Simulation summary

HSE06 hybrid DFT run on monoclinic zirconium(IV) oxide (space group No. 14), (V_O + La_Zr) complex, charge +2, spin 1/2, on the O site with 3 Zr at a mean 2.09 Å, about C1 symmetry, nucleus: Zr with 7 O at 2.07 to 2.22 Å, 4.37 Å from the atom with the most spin (remark: the isotropic part is numerically unsure by about 3 MHz; the isotropic part lacks core polarization) finished: isotropic ⁹¹Zr hyperfine coupling a = -4.06 MHz